Relaxed structures from a DFT study of H2O2 adsorbed on Rh(111) precovered with 1.9 (MeCp) per nm²

They can include metastable forms and reference structures, such as a clean host or a free molecule. Learned potentials proposed many of the starting structures, and made any amorphous part.

A slab (C18H23O2Rh100), relaxed in rev-vdW-DF2 with the first 50 atoms held:
143
Lattice="13.4753 0 0 -6.7377 11.67 0 0 0 25" pbc="T T F"
Rh 0 1.556 6
Rh 2.695 1.556 6
Rh 5.39 1.556 6
Rh 8.085 1.556 6
Rh 10.78 1.556 6
Rh -1.347 3.89 6
Rh 1.348 3.89 6
Rh 4.043 3.89 6
Rh 6.738 3.89 6
Rh 9.433 3.89 6
Rh -2.695 6.224 6
Rh 0 6.224 6
Rh 2.695 6.224 6
Rh 5.39 6.224 6
Rh 8.085 6.224 6
Rh -4.043 8.558 6
Rh -1.347 8.558 6
Rh 1.348 8.558 6
Rh 4.043 8.558 6
Rh 6.738 8.558 6
Rh -5.39 10.892 6
Rh -2.695 10.892 6
Rh 0 10.892 6
Rh 2.695 10.892 6
Rh 5.39 10.892 6
Rh 1.348 0.778 8.2
Rh 4.043 0.778 8.2
Rh 6.738 0.778 8.2
Rh 9.433 0.778 8.2
Rh 12.128 0.778 8.2
Rh 0 3.112 8.2
Rh 2.695 3.112 8.2
Rh 5.39 3.112 8.2
Rh 8.085 3.112 8.2
Rh 10.78 3.112 8.2
Rh -1.347 5.446 8.2
Rh 1.348 5.446 8.2
Rh 4.043 5.446 8.2
Rh 6.738 5.446 8.2
Rh 9.433 5.446 8.2
Rh -2.695 7.78 8.2
Rh 0 7.78 8.2
Rh 2.695 7.78 8.2
Rh 5.39 7.78 8.2
Rh 8.085 7.78 8.2
Rh -4.043 10.114 8.2
Rh -1.347 10.114 8.2
Rh 1.348 10.114 8.2
Rh 4.043 10.114 8.2
Rh 6.738 10.114 8.2
Rh 5.383 9.344 10.342
Rh 0 0.023 10.373
Rh 2.704 0.001 10.354
Rh 5.399 0 10.361
Rh 10.775 0.009 10.367
Rh -1.347 2.336 10.376
Rh 1.335 2.331 10.366
Rh 6.738 2.341 10.367
Rh 9.438 2.33 10.366
Rh 4.039 2.352 10.381
Rh -2.682 4.664 10.371
Rh -0.007 4.671 10.38
Rh 2.698 4.658 10.377
Rh 5.388 4.667 10.377
Rh 8.084 4.659 10.367
Rh -1.344 7.016 10.366
Rh 1.352 7.007 10.38
Rh 4.052 6.992 10.364
Rh 6.724 6.993 10.37
Rh 9.429 6.998 10.361
Rh -5.389 9.334 10.363
Rh -2.688 9.324 10.382
Rh 0.003 9.333 10.373
Rh 2.68 9.324 10.382
Rh 1.343 11.666 10.366
Rh 2.686 1.535 12.514
Rh 5.391 1.53 12.505
Rh 8.088 1.56 12.522
Rh 1.362 3.888 12.505
Rh 9.413 3.9 12.513
Rh -2.707 6.225 12.513
Rh 0 6.216 12.506
Rh 2.688 6.231 12.504
Rh 8.099 6.234 12.504
Rh 4.061 8.564 12.508
Rh 6.725 8.572 12.519
Rh -5.386 10.891 12.518
Rh -2.717 10.909 12.504
Rh 2.713 10.907 12.509
Rh 5.393 10.863 12.504
Rh 10.771 1.544 12.618
Rh 6.746 3.878 12.613
Rh -4.05 8.563 12.56
Rh 0.012 10.909 12.613
Rh 0.001 1.537 12.733
Rh -1.356 3.91 12.688
Rh 4.036 3.867 12.732
Rh 5.401 6.241 12.696
Rh -1.354 8.559 12.676
Rh 1.368 8.564 12.733
C 11.29 1.86 14.648
C 6.22 4.177 14.645
H 9.388 6.689 14.633
C 0.017 10.311 14.643
C 0.119 2.409 14.742
C 11.43 3.332 14.685
C -0.648 3.671 14.716
C 3.911 4.706 14.743
C 6.069 5.647 14.697
C 4.669 5.973 14.727
C 0.676 8.038 14.743
C -0.8 8.084 14.719
H 8.195 8.705 14.736
C -1.193 9.467 14.68
C 12.667 1.306 14.761
C 4.848 3.611 14.752
C 1.179 9.388 14.756
O -4.299 8.592 14.852
H 5.247 1.499 15.036
H 10.633 3.983 15.049
H -2.16 9.831 15.031
H -0.246 4.604 15.116
H 6.86 6.296 15.077
H 4.261 6.902 15.127
H -1.425 7.286 15.122
H 2.816 10.773 15.062
H 5.58 10.853 15.063
H 10.481 1.388 15.22
H 1.127 2.349 15.157
H 7.033 3.7 15.208
H 2.901 4.64 15.156
H 1.224 7.189 15.159
H 0.039 11.251 15.21
H 3.566 1.973 15.372
H 3.233 9.073 15.382
H -6.233 11.387 15.421
C 12.922 0.011 15.479
C 4.612 2.302 15.452
O 9.265 7.234 15.471
C 2.43 9.82 15.467
H 12.644 0.122 16.545
H 4.87 2.407 16.524
H 2.208 9.98 16.54

A slab (C18H23O2Rh100), relaxed in rev-vdW-DF2 with the first 50 atoms held:
143
Lattice="13.4753 0 0 -6.7377 11.67 0 0 0 25" pbc="T T F"
Rh 0 1.556 6
Rh 2.695 1.556 6
Rh 5.39 1.556 6
Rh 8.085 1.556 6
Rh 10.78 1.556 6
Rh -1.347 3.89 6
Rh 1.348 3.89 6
Rh 4.043 3.89 6
Rh 6.738 3.89 6
Rh 9.433 3.89 6
Rh -2.695 6.224 6
Rh 0 6.224 6
Rh 2.695 6.224 6
Rh 5.39 6.224 6
Rh 8.085 6.224 6
Rh -4.043 8.558 6
Rh -1.347 8.558 6
Rh 1.348 8.558 6
Rh 4.043 8.558 6
Rh 6.738 8.558 6
Rh -5.39 10.892 6
Rh -2.695 10.892 6
Rh 0 10.892 6
Rh 2.695 10.892 6
Rh 5.39 10.892 6
Rh 1.348 0.778 8.2
Rh 4.043 0.778 8.2
Rh 6.738 0.778 8.2
Rh 9.433 0.778 8.2
Rh 12.128 0.778 8.2
Rh 0 3.112 8.2
Rh 2.695 3.112 8.2
Rh 5.39 3.112 8.2
Rh 8.085 3.112 8.2
Rh 10.78 3.112 8.2
Rh -1.347 5.446 8.2
Rh 1.348 5.446 8.2
Rh 4.043 5.446 8.2
Rh 6.738 5.446 8.2
Rh 9.433 5.446 8.2
Rh -2.695 7.78 8.2
Rh 0 7.78 8.2
Rh 2.695 7.78 8.2
Rh 5.39 7.78 8.2
Rh 8.085 7.78 8.2
Rh -4.043 10.114 8.2
Rh -1.347 10.114 8.2
Rh 1.348 10.114 8.2
Rh 4.043 10.114 8.2
Rh 6.738 10.114 8.2
Rh 5.383 9.346 10.345
Rh -0.002 0.013 10.361
Rh 2.703 0.001 10.356
Rh 5.398 0 10.362
Rh 10.771 0.012 10.376
Rh -1.35 2.337 10.372
Rh 1.338 2.333 10.361
Rh 6.74 2.341 10.366
Rh 9.444 2.326 10.375
Rh 4.041 2.353 10.381
Rh -2.681 4.662 10.372
Rh -0.008 4.673 10.385
Rh 2.701 4.659 10.377
Rh 5.388 4.668 10.378
Rh 8.086 4.659 10.366
Rh -1.343 7.015 10.368
Rh 1.353 7.007 10.381
Rh 4.05 6.994 10.364
Rh 6.722 6.995 10.371
Rh 9.431 6.997 10.363
Rh -5.389 9.332 10.364
Rh -2.688 9.325 10.383
Rh 0.003 9.333 10.373
Rh 2.679 9.324 10.381
Rh 1.342 11.666 10.365
Rh 2.681 1.544 12.516
Rh 5.391 1.532 12.505
Rh 8.076 1.555 12.517
Rh 1.364 3.893 12.511
Rh 9.413 3.902 12.509
Rh -2.706 6.225 12.512
Rh 0.001 6.213 12.511
Rh 2.69 6.233 12.505
Rh 8.1 6.234 12.503
Rh 4.059 8.565 12.509
Rh 6.723 8.577 12.522
Rh -5.394 10.897 12.521
Rh -2.72 10.912 12.504
Rh 2.705 10.902 12.507
Rh 5.392 10.863 12.509
Rh 0.012 1.547 12.606
Rh 6.75 3.885 12.608
Rh -4.052 8.564 12.56
Rh 0.009 10.908 12.616
Rh 10.772 1.542 12.696
Rh -1.342 3.906 12.704
Rh 4.041 3.866 12.741
Rh 5.399 6.243 12.696
Rh -1.357 8.558 12.674
Rh 1.364 8.564 12.735
C 6.256 4.211 14.64
H 9.335 6.694 14.62
C 0.004 10.306 14.645
C 11.663 1.239 14.677
C -0.444 1.819 14.659
C 10.687 2.295 14.726
C -0.654 3.292 14.686
C -2.062 3.582 14.73
C 6.068 5.678 14.694
C 4.66 5.965 14.73
C 0.668 8.034 14.744
C -0.808 8.078 14.717
C -1.204 9.459 14.68
C 4.901 3.61 14.757
C 3.935 4.679 14.756
O -4.289 8.601 14.844
H 8.207 8.749 14.757
C 1.168 9.385 14.758
H 5.374 1.513 15.019
H -2.172 9.821 15.031
H 11.494 0.23 15.06
H 9.681 2.192 15.138
H 0.116 3.963 15.077
H -2.494 4.492 15.147
H 6.841 6.345 15.077
H 4.23 6.886 15.126
H -1.43 7.276 15.118
H 2.764 10.8 15.093
H 7.081 3.757 15.205
H 2.931 4.587 15.178
H 1.216 7.184 15.158
H 0.023 11.243 15.216
H 0.727 0.142 15.385
H 1.58 1.7 15.409
H 3.686 1.928 15.393
H 3.234 9.104 15.366
C 4.719 2.292 15.453
O 9.247 7.24 15.463
C 2.412 9.825 15.476
C 0.604 1.221 15.569
H 4.997 2.4 16.519
H 0.317 1.363 16.629
H 2.191 9.951 16.553

A slab (C18H23O2Rh100), relaxed in rev-vdW-DF2 with the first 50 atoms held:
143
Lattice="13.4753 0 0 -6.7377 11.67 0 0 0 25" pbc="T T F"
Rh 0 1.556 6
Rh 2.695 1.556 6
Rh 5.39 1.556 6
Rh 8.085 1.556 6
Rh 10.78 1.556 6
Rh -1.347 3.89 6
Rh 1.348 3.89 6
Rh 4.043 3.89 6
Rh 6.738 3.89 6
Rh 9.433 3.89 6
Rh -2.695 6.224 6
Rh 0 6.224 6
Rh 2.695 6.224 6
Rh 5.39 6.224 6
Rh 8.085 6.224 6
Rh -4.043 8.558 6
Rh -1.347 8.558 6
Rh 1.348 8.558 6
Rh 4.043 8.558 6
Rh 6.738 8.558 6
Rh -5.39 10.892 6
Rh -2.695 10.892 6
Rh 0 10.892 6
Rh 2.695 10.892 6
Rh 5.39 10.892 6
Rh 1.348 0.778 8.2
Rh 4.043 0.778 8.2
Rh 6.738 0.778 8.2
Rh 9.433 0.778 8.2
Rh 12.128 0.778 8.2
Rh 0 3.112 8.2
Rh 2.695 3.112 8.2
Rh 5.39 3.112 8.2
Rh 8.085 3.112 8.2
Rh 10.78 3.112 8.2
Rh -1.347 5.446 8.2
Rh 1.348 5.446 8.2
Rh 4.043 5.446 8.2
Rh 6.738 5.446 8.2
Rh 9.433 5.446 8.2
Rh -2.695 7.78 8.2
Rh 0 7.78 8.2
Rh 2.695 7.78 8.2
Rh 5.39 7.78 8.2
Rh 8.085 7.78 8.2
Rh -4.043 10.114 8.2
Rh -1.347 10.114 8.2
Rh 1.348 10.114 8.2
Rh 4.043 10.114 8.2
Rh 6.738 10.114 8.2
Rh 5.387 0.004 10.371
Rh 8.083 0.019 10.374
Rh -1.347 2.336 10.365
Rh 1.352 2.339 10.353
Rh 4.052 2.33 10.363
Rh 6.738 2.337 10.377
Rh 9.418 2.331 10.369
Rh -0.002 4.676 10.38
Rh 2.702 4.682 10.376
Rh 5.403 4.666 10.369
Rh 8.073 4.673 10.369
Rh 10.774 4.664 10.368
Rh -4.044 7.012 10.367
Rh -1.34 7.002 10.36
Rh 1.349 7.001 10.374
Rh 4.03 6.995 10.374
Rh 6.732 7.013 10.374
Rh -2.696 9.331 10.373
Rh 0.013 9.338 10.373
Rh 2.685 9.33 10.375
Rh 5.396 9.32 10.379
Rh 8.084 9.335 10.372
Rh -6.722 11.658 10.368
Rh -4.05 11.662 10.369
Rh 4.047 11.66 10.351
Rh 10.783 1.539 12.513
Rh 0.001 1.563 12.517
Rh 2.693 1.562 12.518
Rh 1.35 3.854 12.505
Rh 4.031 3.895 12.503
Rh 9.448 3.904 12.507
Rh -2.699 6.227 12.518
Rh 5.384 6.226 12.513
Rh 8.083 6.218 12.507
Rh -1.366 8.566 12.506
Rh 4.05 8.566 12.507
Rh -2.68 10.913 12.514
Rh -0.002 10.882 12.504
Rh 2.709 10.911 12.514
Rh 5.366 10.91 12.507
Rh 5.379 1.55 12.629
Rh -1.346 3.888 12.568
Rh -0.011 6.226 12.599
Rh -4.027 8.553 12.611
Rh 8.091 1.547 12.736
Rh 6.733 3.912 12.688
Rh 2.692 6.2 12.726
Rh 6.729 8.549 12.702
Rh 1.349 8.575 12.696
Rh -5.386 10.911 12.695
C 0.478 6.53 14.639
C 5.902 1.89 14.653
H 11.92 2.033 14.665
C 8.216 2.411 14.749
C 6.061 3.361 14.687
C 7.463 3.681 14.717
H 10.929 4.171 14.72
C 2.8 6.985 14.748
C 0.674 7.993 14.689
C 2.084 8.277 14.722
C 7.613 8.256 14.686
C -4.487 8.823 14.662
C 6.648 9.322 14.727
C -4.684 10.297 14.682
C -6.088 10.602 14.726
C 7.273 1.324 14.767
C 1.828 5.922 14.751
O -1.587 3.947 14.859
H 1.347 3.818 15.012
H 5.278 4.026 15.055
H 7.878 4.611 15.109
H 7.424 7.253 15.076
H -0.096 8.665 15.069
H 2.524 9.191 15.122
H 5.642 9.234 15.141
H 0.143 10.889 15.074
H -3.906 10.965 15.063
H -6.509 11.52 15.138
H 5.09 1.424 15.226
H 9.221 2.334 15.17
H -0.352 6.069 15.189
H 3.805 6.888 15.168
H 3.042 4.236 15.376
C 2.007 4.598 15.437
H -3.307 7.145 15.374
H -2.459 8.708 15.408
H 1.826 11.388 15.415
C 7.512 0.028 15.485
O 11.812 2.599 15.49
C -3.434 8.223 15.567
H 1.729 4.701 16.503
H 7.249 0.146 16.554
H -3.718 8.356 16.629

A slab (C18H23O2Rh100), relaxed in rev-vdW-DF2 with the first 50 atoms held:
143
Lattice="13.4753 0 0 -6.7377 11.67 0 0 0 25" pbc="T T F"
Rh 0 1.556 6
Rh 2.695 1.556 6
Rh 5.39 1.556 6
Rh 8.085 1.556 6
Rh 10.78 1.556 6
Rh -1.347 3.89 6
Rh 1.348 3.89 6
Rh 4.043 3.89 6
Rh 6.738 3.89 6
Rh 9.433 3.89 6
Rh -2.695 6.224 6
Rh 0 6.224 6
Rh 2.695 6.224 6
Rh 5.39 6.224 6
Rh 8.085 6.224 6
Rh -4.043 8.558 6
Rh -1.347 8.558 6
Rh 1.348 8.558 6
Rh 4.043 8.558 6
Rh 6.738 8.558 6
Rh -5.39 10.892 6
Rh -2.695 10.892 6
Rh 0 10.892 6
Rh 2.695 10.892 6
Rh 5.39 10.892 6
Rh 1.348 0.778 8.2
Rh 4.043 0.778 8.2
Rh 6.738 0.778 8.2
Rh 9.433 0.778 8.2
Rh 12.128 0.778 8.2
Rh 0 3.112 8.2
Rh 2.695 3.112 8.2
Rh 5.39 3.112 8.2
Rh 8.085 3.112 8.2
Rh 10.78 3.112 8.2
Rh -1.347 5.446 8.2
Rh 1.348 5.446 8.2
Rh 4.043 5.446 8.2
Rh 6.738 5.446 8.2
Rh 9.433 5.446 8.2
Rh -2.695 7.78 8.2
Rh 0 7.78 8.2
Rh 2.695 7.78 8.2
Rh 5.39 7.78 8.2
Rh 8.085 7.78 8.2
Rh -4.043 10.114 8.2
Rh -1.347 10.114 8.2
Rh 1.348 10.114 8.2
Rh 4.043 10.114 8.2
Rh 6.738 10.114 8.2
Rh 8.089 4.658 10.349
Rh 0.003 0.019 10.381
Rh 5.389 0.002 10.374
Rh 10.781 0.006 10.368
Rh -1.344 2.332 10.376
Rh 1.346 2.328 10.382
Rh 4.052 2.336 10.377
Rh 6.72 2.327 10.381
Rh 9.437 2.325 10.365
Rh -2.68 4.66 10.366
Rh -0.009 4.659 10.366
Rh 2.688 4.672 10.381
Rh 5.386 4.679 10.364
Rh -4.043 7.006 10.362
Rh -1.342 7.01 10.352
Rh 1.364 6.988 10.377
Rh 4.041 7.001 10.377
Rh 6.723 6.995 10.368
Rh -2.702 9.347 10.385
Rh 0.004 9.342 10.365
Rh 2.702 9.332 10.366
Rh 5.38 9.339 10.359
Rh 8.078 9.335 10.361
Rh -4.03 11.666 10.366
Rh 1.342 11.667 10.367
Rh 2.683 1.56 12.506
Rh 8.109 1.569 12.506
Rh 1.353 3.899 12.507
Rh 4.045 3.879 12.506
Rh 6.754 3.905 12.51
Rh 9.413 3.91 12.506
Rh -2.695 6.232 12.519
Rh -0.017 6.233 12.512
Rh 8.089 6.21 12.513
Rh -1.347 8.528 12.506
Rh 1.33 8.572 12.504
Rh 6.747 8.568 12.505
Rh -5.395 10.883 12.51
Rh 2.696 10.891 12.522
Rh 5.385 10.868 12.509
Rh 10.772 1.541 12.619
Rh -4.044 8.552 12.564
Rh 4.038 8.572 12.624
Rh 0.018 10.896 12.604
Rh 0.004 1.539 12.735
Rh 5.405 1.574 12.735
Rh -1.36 3.909 12.688
Rh 2.672 6.228 12.732
Rh 5.408 6.224 12.691
Rh -2.697 10.886 12.68
C 11.294 1.848 14.647
C -0.483 11.195 14.638
C 4.621 1.237 14.748
C 0.121 2.404 14.742
C 11.428 3.319 14.687
C -0.65 3.662 14.719
C 3.329 5.693 14.739
C 4.806 5.7 14.719
H 9.175 6.721 14.717
C 5.239 7.071 14.699
C 4.05 7.951 14.651
H 8.152 8.825 14.658
C -1.821 10.572 14.678
C -2.818 11.608 14.721
C 6.041 0.994 14.753
C 12.673 1.298 14.76
C 2.864 7.057 14.755
O -4.364 8.638 14.854
H 8.062 1.725 15.039
H 10.63 3.97 15.049
H 1.249 8.475 15.042
H -1.99 9.554 15.031
H -0.256 4.598 15.119
H 5.4 4.876 15.114
H 6.204 7.4 15.089
H 5.569 10.853 15.07
H -3.821 11.475 15.126
H 10.492 1.364 15.219
H 4.162 2.137 15.165
H 1.131 2.349 15.157
H 2.759 4.858 15.153
H 4.049 8.886 15.225
H 0.342 10.742 15.204
H 6.798 2.927 15.386
H 0.803 6.786 15.377
H -6.236 11.367 15.418
C 12.923 0.004 15.482
C 7.047 1.859 15.458
O 9.046 7.308 15.519
C 1.619 7.519 15.457
H 12.655 0.12 16.549
H 7.09 1.577 16.528
H 1.84 7.686 16.529
